1. additional Cl atom in a-Ru₇₀Ta₃₀, mean over cells: r2SCAN on a learned potential's geometries (remark: a learned potential made the glass; too high, as those sites weren't relaxed in DFT) median energy of its other sites above the most stable 2.16 eV
2. initially unpassivated GaAs(110) with hydrogen adsorbed to an areal density of 1.5 atoms/nm², reaction 1/2 H2(g) → H(surface), 1.35 nm² cell: r2SCAN+rVV10 (remark: this method missed its lab check on metals) mean ΔE_rxn from zero up to this coverage -0.09 eV
3. clean InP(110) slab, band of the In-N stretch of N bonded to two C and In (mixed with the skeletal bend at N bonded to two C and In; one mode per cell) at the reacting site after the step SiMe3(NMe2) → SiMe3* + NMe2*, 1.5 nm² cell: r2SCAN+rVV10 (remark: not checked against measurements; the product may have lower forms) IIR per cell (E ⊥ surface) 2.2 km/mol
4. O vacancy close to the Ge(001)/SiO₂ interface, 0.7 Å into the amorphous SiO2 from interface 2, at a site bonded to 1 Ge + 1 Si: HSE06 hybrid DFT (remark: one site in one model; one charge is only metastable; this method missed its lab check; includes rebonding) ΔQ (+1/0) 9.6 amu^½ Å
5. amorphous indium-gallium oxide (1:1 In:Ga), In atom (with a share of the trapped electrons; neighbours O at 2.08, 2.10, 2.12 and 2.19 Å; nearest metal In at 3.00 Å; 1.97 Å from the defect) at an O vacancy (charge 0; the missing O was bonded to 3 In and 1 Ga; nearest metals In at 1.6 Å, In at 2.0 Å, Ga at 2.4 Å, In at 2.4 Å and In at 3.7 Å): r2SCAN ΔSCF (remark: not checked against measurements; a learned potential made the glass) In 3d chemical shift in binding energy, referenced to the average of all In sites in the defect-free film -0.09 eV
6. amorphous Ga-Zn oxide (Ga:Zn = 1:5), O atom (bonded to 1 Ga and 3 Zn; to 3 Zn without the defect; 3.88 Å from the defect) at interstitial H (charge -1; as a hydroxyl; nearest metals Zn at 2.3 Å, Zn at 2.4 Å, Zn at 2.5 Å, Ga at 2.5 Å and Zn at 2.7 Å): HSE06 on r2SCAN geometries (remark: such values missed their lab check; a learned potential made the glass; metals trap two of the electrons, and in HSE06 such forms are almost never as stable as charge +1; includes a lasting rearrangement of the glass) ¹⁷O quadrupolar coupling constant C_Q -2.11 MHz
7. Nb substituting for one W atom in the first layer of the W(100) surface: RPBE on rescaled rev-vdW-DF2 geometries (remark: the same calculation in rev-vdW-DF2 missed its lab check on pure metals) Nb-for-W substitution energy vs. solid niobium and tungsten -0.87 eV, segregation energy E_seg with respect to the same type of site at a depth of 4.6 Å (negative if this site is favoured) -0.69 eV
8. amorphous In-Zn oxide (In:Zn = 5:1), O atom (of a hydroxyl; neighbours In at 2.10 Å (which has 4 O), In at 2.29 Å (6 O), In at 2.38 Å (6 O); H at 1.002 Å; 1.0 Å from the defect) at interstitial H (charge +1; as a hydroxyl; nearest metals In at 2.5 Å, In at 2.7 Å, In at 2.8 Å, In at 2.8 Å and In at 2.9 Å): r2SCAN with half a core hole (remark: such values missed their lab check; a learned potential made the glass) O K-edge XANES onset shift (same atom, with defect minus without) 2.02 eV, change in oxygen K-edge X-ray absorption centroid energy from that of the same atom without the defect 1.43 eV
9. NiCp(NO) adsorbed on Al-terminated NiAl(100): optB88-vdW//rev-vdW-DF2 (remark: the same calculation in rev-vdW-DF2 missed its lab check; an adsorbate's ring lies on the surface, and has nearly left its metal) chemisorption or physisorption energy (negative if bound) -4.04 eV, E_f [Ni(s)/CH₄(g)/NH₃(g)/H₂O(g)/H₂(g) references] 5.09 eV
10. InGaZnO4 (R3m) with Br on 1.56% of the O sites (7.7×10²⁰ cm⁻³), crystal with Ga and Zn in separate layers, periodic array of neutral dopants, site beside 1 Ga and 3 Zn, at the undoped r2SCAN lattice, no spin-orbit coupling: TASK on r2SCAN geometries (remark: not checked against measurements) free electrons per dopant 1
11. single Cu adatom on a pseudomorphic monolayer Cu film on Pt(111): RPBE (remark: not checked against measurements; the added element's arrangement is assumed) minimum activation energy for surface diffusion by hopping 0.066 eV, activation energy for adatom exchange with a surface atom 0.567 eV
12. clean rutile TiO₂(110), ordered monolayer of the phosphonic acid C11H23O3P (R-PO(OH)2 → RPO3H* + H*, R = undec-10-enyl, H* on a surface anion), 2.61 molecules per nm², 1 per cell: r2SCAN+rVV10 on rev-vdW-DF2 geometries (remark: not checked against measurements; sensitive to the slab's thickness) grafting energy per molecule from the vapour onto the ungrafted surface (favourable when negative) -3.68 eV
13. amorphous-phase Ga₂O₃, one Kr atom, at one cell's lowest site, centred 2.58 Å from the nearest atom of the undisturbed glass, closest contact Kr to O 2.89 Å: PBE0-D3(BJ) on r2SCAN+rVV10 geometries (remark: not checked against measurements; a learned potential made the glass) binding energy of the dissolved species in the host (free gas as zero, negative if bound) 0.52 eV
14. hydrogen-passivated Ge(100)-2×1 surface with a single H on every dimer atom, O atom (in HO3; bonded to O, and to Ge of the surface) of reacted O3 (turned into HO3 (with H from the slab, on Ge)), coverage 0.78 per nm²: r2SCAN ΔSCF on r2SCAN+rVV10 geometries (remark: not checked against measurements; other products may be lower) initial-state component of the O 1s binding-energy shift with respect to O bonded to one other O in the free O₃ molecule -1.98 eV
15. an O vacancy near the interface of amorphous HfO2 on amorphous Al2O3, 5.5 Å into the amorphous HfO2 from interface 1: HISS (remark: one site in one model; shallow levels aren't counted; a lower structure may be missing) lowest-formation-energy charge state with the Fermi level at the valence band edge of amorphous HfO₂ 2 e, stable charge state with the Fermi level at the conduction band minimum of a-HfO₂ 0.00 e
16. beta-Si3N4 (P63/m), Tc on Si's site, charge 0, spin 1/2, about Cs symmetry, nucleus: Tc with 4 N at 1.87 to 2.02 Å, part of the defect and with the most spin: DD-PBE0 on HSE06 geometries (remark: not checked against measurements) e²qQ/h of ⁹⁹Tc 34.6 MHz
17. aqueous-phase scission of the indium–phosphorus bond in In(OH)₂(H₂O)-PH₂ (a molecular model for InP) by HF, 1 further explicit water, etchant at 1 mol/L, a path on which the metal first binds the new group: ωB97M-V/SMD//B3LYP-D4 (remark: this method missed its lab check; the metal has fewer neighbors than in many solids, so may react far more easily than its film; the metal may hold too few waters; ωB97M-V's barriers on metals are below measured ones) electronic part (gas phase) of the Gibbs activation barrier at 25 °C 190.2 kJ/mol, implicit solvation term in ΔG‡ (25 °C) -75.3 kJ/mol, ZPE contribution to ΔG‡ at 25 °C -19.2 kJ/mol, thermal enthalpy term ΔH‡_therm of the Gibbs energy of activation at 25 °C 1.2 kJ/mol, −TΔ‡S (25 °C) -1.2 kJ/mol
18. 4H-carborundum (P6₃mc, No. 186), N at the C position neighboring a vacancy on the C sublattice (NC–VC), on the hexagonal site of C and the quasi-cubic site of C, net spin 0 μB at charge +1 and 1 μB at charge 0, in a metastable form at charge +1: r2SCAN meta-GGA (remark: this method missed its lab check) charge-state transition level (+/0) referenced to the VBM 1.25 eV, charge-state transition level (+/0) under the CBM 1.36 eV
19. α-cristobalite SiO2(101) with 4.9 single silanols per nm², band of the O-H stretch of weakly hydrogen-bonded OH bonded to Si (the lower in wavenumber of 2 such; one mode per cell) at the reacting site after the step Mg-O-H* + HfCl4 → Mg-O-HfCl3* + HCl (earlier: MgCp2 binds at O-H and loses Cp as CpH, then H2O replaces the grafted group's Cp with OH, releasing CpH), 1.6 nm² cell: DFT (PBEsol) (remark: the product may have lower forms) mean internuclear distance r of the bonds taking part in the stretch 0.983 Å
20. Rh(PF₃)* → Rh* + PF₃* on Rh(111) with 6.0 preadsorbed P atoms per nm², 1.01 nm² cell: optB88-vdW//rev-vdW-DF2 (remark: the same calculation in rev-vdW-DF2 missed its lab check on clean surfaces' barriers; the barrier may be too high, as the path starts above the reactants' lowest state) ETS − EIS, with the adsorbed reactant as initial state 0.80 eV
21. H_i point defect near the interface of a-Al₂O₃ on a-Si₃N₄, 2.3 Å into the amorphous Si3N4 from interface 2, bonded to 1 N at charge +1, bonded to 1 Si at charge -1, Fermi level at the VBM of amorphous Si3N4, against H2 molecules: HISS (remark: one site in one model; not checked against measurements) formation energy of the +1 charge state -2.68 eV, formation energy of the -1 charge state 3.01 eV
22. near-interface Si-O bond in nitrided SiO₂ on Si(001), 0.9 Å into the amorphous SiO2 from interface 1, total charge 0, reaction: among the atoms of Si-O + HF, a step that breaks F-H and forms Si-F and O-H: HISS (remark: one path at one site in one model; not checked against measurements) initial-state energy relative to the isolated neutral site and gas-phase HF -0.17 eV, FS energy referenced to the separated reactants, neutral site and gas-phase HF 0.95 eV
23. SiH₂Cl adsorbed on Si-terminated RhSi(011) (MnP type, axes b < a < c) carrying 12.6 preadsorbed Si per nm², 1.58 nm² cell: RPBE//rev-vdW-DF2 (remark: the same calculation in rev-vdW-DF2 missed its lab check on clean surfaces; the search may have missed a lower arrangement of the layer) formation energy referenced to gas-phase SiH₄, HCl and H₂ -0.95 eV
24. ZrSiO4 (I41/amd), La on Zr's site next to La on Zr's site, charge -1, spin 1/2, about Cs symmetry: r2SCAN on HSE06 geometries total spin-up minus spin-down population of the La atoms 0.02 electrons, total spin-up minus spin-down population of the O atoms 1.01 electrons, total spin-up minus spin-down population of the Si atoms -0.02 electrons, total spin-up minus spin-down population of the Zr atoms -0.01 electrons